1. MgEu (Pm-3m), -3% strain applied along the [001] axis: LDA Fermi velocity averaged over the Fermi surface 4.740 10⁵ m/s, largest local magnetic moment (spin contribution) 7.213 μB
2. L12 TiCo3: PBEsol Fermi velocity averaged over the Fermi surface 2.291 10⁵ m/s, largest local magnetic moment (spin contribution) 0.987 μB
3. VNbP2 (P3m1), at p = 6 GPa: r2SCAN (remark: doubtful) Fermi velocity averaged over the Fermi surface 2.738 10⁵ m/s
4. CuIn (Pm-3m): r2SCAN (remark: doubtful) Fermi velocity averaged over the Fermi surface 11.39 10⁵ m/s
5. Al2Sn (I4/mmm), constrained to the Al2Pb lattice: r2SCAN Fermi velocity averaged over the Fermi surface 12.65 10⁵ m/s
6. TaZrSi2 (R-3m), (0001) plane strained biaxially by +1%: WC (remark: doubtful) Fermi velocity averaged over the Fermi surface 5.286 10⁵ m/s
7. delafossite PdCoO2: PBE Fermi velocity averaged over the Fermi surface 4.256 10⁵ m/s
8. ordered EuSe0.5Te0.5 (P4/mmm): PBE Fermi velocity averaged over the Fermi surface 1.459 10⁵ m/s, largest local magnetic moment (spin contribution) 6.791 μB
9. MgGePBi (R3m), +1.6% uniaxial strain along [1-100], other dimensions held: PBE Fermi velocity averaged over the Fermi surface 8.308 10⁵ m/s, E_strain -82.54 meV per atom, uniaxial stress σ (positive in tension) 2.326 GPa
10. ZnTiRh2 (Fm-3m): PBE Fermi velocity averaged over the Fermi surface 4.351 10⁵ m/s
11. ZrN (P6_3/mmc): rev-vdW-DF2 (remark: doubtful) Fermi velocity averaged over the Fermi surface 4.677 10⁵ m/s
12. AuGa (Cmmm): rSCAN (remark: doubtful) Fermi velocity averaged over the Fermi surface 12.03 10⁵ m/s
13. ordered Ta0.5Nb0.5P (Pmm2), +1.8% shear, axes [001] and [010]: PBE (remark: doubtful) Fermi velocity averaged over the Fermi surface 3.386 10⁵ m/s
14. TaZrN2 (P-6m2), constrained to the HfZrN2 lattice: LAK (remark: doubtful) Fermi velocity averaged over the Fermi surface 4.439 10⁵ m/s
15. Tl2SbBi (P4/mmm), constrained to the In2SbBi lattice: LDA (remark: doubtful) Fermi velocity averaged over the Fermi surface 5.509 10⁵ m/s
16. L11 NiCu (R-3m): PBE Fermi velocity averaged over the Fermi surface 3.422 10⁵ m/s, largest local magnetic moment (spin contribution) 0.216 μB, E − E(P4/mmm) -35.95 meV per atom